DFT results

* bare Ru(0001), bis(ethylcyclopentadienyl)ruthenium adsorbed on a full inhibitor layer of hexafluoroacetylacetone (enol) (bound by Hhfac → C5HO2F6* + ½ H2; 2.5 per nm²), 1.57 nm² cell, gas at 10 Pa: transition-state theory on optB88-vdW//r²SCAN+rVV10 (remark: not checked against measurements; with estimated vibrations) lg θ_eq for molecular adsorption at 250 °C, with no reactions considered -6.4
* methyl-terminated amorphous SiO2 with residual OH (2.8 Si-CH3 and 1.4 OH per nm²), a model of SiOCH, bis(diethylamino)silane adsorbed, cell footprint 1.45 nm², gas pressure set to 10 Pa: transition-state theory on r²SCAN+rVV10 (remark: not checked against measurements; one patch of a glass that a learned potential made; the slab may have a lower form) lg θ_eq for molecular adsorption at 250 °C, with no reactions considered -6.3
* amorphous Al2O3 with 7.2 OH per nm², tricarbonyl(trimethylenemethane)ruthenium adsorbed on a full inhibitor layer of aniline (bound by aniline + OH* → C6H6N* + H2O; 4.5 per nm²), less one molecule per cell,, 1.11 nm² cell, gas at 10 Pa: transition-state theory on r²SCAN+rVV10 (remark: not checked against measurements; one patch of a glass that a learned potential made; the slab has a lower form; with estimated vibrations) lg θ_eq for molecular adsorption at 250 °C, with no reactions considered -9.4
* TiN (100), bare, tricarbonyl(cycloheptatriene)molybdenum adsorbed on a full inhibitor layer of butanethiol (bound by BuSH → C4H9S* + ½ H2; 5.6 per nm²), less one molecule per cell,, cell footprint 1.78 nm², gas pressure set to 10 Pa: transition-state theory on r²SCAN+rVV10 (remark: not checked against measurements; the reference layer relaxed to a lower form; with estimated vibrations) lg θ_eq for molecular adsorption at 250 °C, with no reactions considered -9.3
* non-crystalline Si3N4 with 4.3 surface NH2 and 4.3 surface NH per square nanometer, Mo(CO)6 adsorbed on a full inhibitor layer of benzotriazole (bound by benzotriazole + NH2* → C6H4N3* + NH3; 3.4 per nm²), less one molecule per cell,, cell footprint 1.16 nm², gas pressure set to 10 Pa: transition-state theory on HSE06-D3(BJ)//r²SCAN+rVV10 (remark: not checked against measurements; one patch of a glass that a learned potential made; the slab has a lower form; with estimated vibrations) lg θ_eq for molecular adsorption at 250 °C, with no reactions considered -6.2
* bare Cu(111), tricarbonyl(trimethylenemethane)ruthenium adsorbed on a full inhibitor layer of ethanethiol (bound by EtSH → C2H5S* + ½ H2; 6.1 per nm²), less one molecule per cell,, 1.48 nm² cell, gas at 10 Pa: transition-state theory on r²SCAN+rVV10 (remark: not checked against measurements; with estimated vibrations) lg θ_eq for molecular adsorption at 250 °C, with no reactions considered -9.4
* bare W(110), MoO2Cl2 adsorbed, 1.13 nm² cell, gas at 10 Pa: transition-state theory on r²SCAN+rVV10 (remark: the adsorbed molecule has a nearly broken bond) lg θ_eq for molecular adsorption at 250 °C, with no reactions considered 0.0
* amorphous HfO2 with 6.7 OH per nm², MoCl5 adsorbed on a full inhibitor layer of bis(dimethylamino)dimethylsilane (bound by SiMe2(NMe2)2 + H* → SiC4H12N* + C2H7N; 1.7 per nm²), 1.19 nm² cell, gas at 10 Pa: transition-state theory on HSE06-D3(BJ)//r²SCAN+rVV10 (remark: not checked against measurements; its electronic state is in doubt; one patch of a glass that a learned potential made; with estimated vibrations) lg θ_eq for molecular adsorption at 400 °C, with no reactions considered -6.9